Q: What does r2SCAN+U give for SrLaMnSnO6 (P1)?
A: The modulus of elasticity in shear is 73.8 GPa, the Young's modulus (Y) is 190 GPa, the Poisson's ratio ν is 0.29, the D_calc is 6.41 g/cm3, the bulk modulus of elasticity is 148 GPa and the universal anisotropy is 0.24.

Q: What does r2SCAN give for La2MnGe3 (Pmm2)?
A: The stiffness coefficient c11 is 110 GPa, the stiffness coefficient c12 is 37.4 GPa, the stiffness coefficient c13 is 36.3 GPa, the stiffness coefficient c22 is 122 GPa, the stiffness coefficient c23 is 60.4 GPa and the stiffness coefficient c33 is 148 GPa.